DFT results

RbBiS$_2$ (rubidium bismuth sulfide) in R-3m
functional: DFT-PBE
effective mass of electrons: 0.25 m0

PdPt$_3$Te$_4$ (palladium platinum telluride) in Cm
functional: DFT (LDA)
V/N: 22 A^3/atom

Cs2TlNiF6 in Fm-3m, at 10 GPa
functional: PET-OMat-S (machine-learned potential)
V/N: 16 A^3/atom

tetragonal CsReO$_4$ in I4$_1$/amd
functional: DFT-PBE
remark: doubtful
avg. NN distance r$_{NN}$: 1.991 Å

NbW$_2$Si$_6$ (niobium tungsten silicide) in C222
functional: MACE-MPA-0 (machine-learned potential)
B$_0$: 285 GPa

Hf$_2$Co$_{12}$P$_7$ (hafnium cobalt phosphide) in P-6, treated as non-magnetic
functional: DFT (LDA)
remark: doubtful
DOS within ~0.4 eV of E$_F$: 0.834 states/eV per atom

TaWSe$_2$Te$_2$ in P3m1, (0001)-plane biaxial strain: +3%
functional: rev-vdW-DF2
lattice parameter along the a axis: 3.592 Å
length of lattice vector c: 13.37 Å
density: 8.650 g/cm3
avg. NN distance r$_{NN}$: 2.665 Å
min. W–1NN distance: 2.599 Å
longest center-to-vertex distance in the W coordination polyhedron: 2.757 Å

LiBiO2 in P4mm
functional: vdW-DF2
lowest ω$_{opt}$(Γ) (< 0 if imaginary): 196.9 cm⁻¹